DFT results

When monoclinic Al3Sb2As in Cm is calculated with GGA-PBEsol, the B0 is 58 GPa.
We ran GGA-PBEsol on cubic ruthenium germanide (RuGe) in Pm-3m and found that its B0 is 239 GPa.
We ran GGA-PBEsol on GeHfO3 in R3m and found that its B0 is 127 GPa.
When tetragonal magnesium zinc selenide (MgZnSe2) in I-42d is calculated with PBEsol+D3, the B0 is 63 GPa.
When hexagonal TiAgAl intermetallic in P63/mmc is calculated with HSE, the B0 is 120 GPa.
We ran PET-OMat-S (machine-learned potential) on tetragonal ZrTa3Nb4 intermetallic in P4/mmm and found that its B0 is 156 GPa.
When rhombohedral lutetium iridium fluoride (LuIrF6) in R-3 is calculated with BLYP, the B0 is 26 GPa.
When rhombohedral barium strontium lanthanum oxide (BaSr2La4O9) in R3 is calculated with GGA-PBEsol, the B0 is 96 GPa.
We ran PET-OMAD-S+D3(BJ) (machine-learned potential) on monoclinic Bi3SbS4Te2 in Cm and found that its B0 is 48 GPa.
When SnPb3O6 in R3 is calculated with GGA-PBEsol, the B0 is 28 GPa.
We ran GGA-PBEsol on rhombohedral cadmium gallium selenide (CdGa2Se2) in R-3m and found that its B0 is 22 GPa.
When monoclinic rubidium thallium indium bromide (RbTl2InBr4) in P2/m is calculated with GGA-PBEsol, the B0 is 19 GPa.
We ran LDA on orthorhombic AlGaSbBi in I212121 and found that its B0 is 51 GPa.
We ran MACE-MPA-0 (machine-learned potential) on tetragonal Zr2NbPd intermetallic in P4/mmm and found that its B0 is 125 GPa.
When NaZr2BiTe2 in R-3m is calculated with MACE-MPA-0 (machine-learned potential), the B0 is 40 GPa.
When hexagonal calcium silver antimonide (CaAgSb) in P63mc is calculated with LDA, the B0 is 66 GPa.